cubic lead hafnate [Pm-3m, cubic], optimization started from an orthorhombic Pmmm cell | rSCAN | energy relative to the Pm-3m structure 0.00 meV/atom